* cyclo[CCH<sub>2</sub>CHCHCCHCHCH]* + O* → cyclo[CCHCHCHCCHCHCH]* + OH* on Rh(100): r2SCAN+rVV10//rev-vdW-DF2 (remark: the same calculation in rev-vdW-DF2 missed its lab check) E<sub>act</sub> vs. separately adsorbed reactants 1.12 eV
* reaction Ir(cod)(Cp)* + H* → Ir(cod)* + CpH* on Ir(211) precovered with 5.5 H per nm², 1.82 nm² cell, cod: 1,5-cyclooctadiene: optB88-vdW//rev-vdW-DF2 (remark: the same calculation in rev-vdW-DF2 missed its lab check on clean surfaces' barriers; an adsorbate's ring lies on the surface, and has nearly left its metal; the barrier may be far too high, as the path may not begin at the reactant's lowest pose; the path may rise further; the barrier may be too low, as DFT didn't follow the whole path; only an estimate, as no saddle converged) E<sub>act</sub> vs. separately adsorbed reactants 1.34 eV
* the reaction Pt(MeCp)(CH3)3* + O* → Pt(CH3)3* + cyclo[C(CH3)(O)CHCHCHCH]* on Pt(111): optB88-vdW//rev-vdW-DF2 (remark: the same calculation in rev-vdW-DF2 missed its lab check; only an estimate, as no saddle converged) E<sub>act</sub> vs. separately adsorbed reactants 0.72 eV
* surface step MoO<sub>2</sub>Cl<sub>2</sub>* + B* → MoO<sub>2</sub>Cl* + BCl* on an Mo(110) slab carrying 23.2 preadsorbed B atoms per nm², 1.12 nm² cell: r2SCAN+rVV10//rev-vdW-DF2 (remark: the same calculation in rev-vdW-DF2 missed its lab check on clean surfaces' barriers; the barrier may be far too high, as the path may not begin at the reactant's lowest pose) E<sub>act</sub> vs. separately adsorbed reactants 1.19 eV, change in apparent activation energy relative to the clean surface, both measured from the gas phase 2.93 eV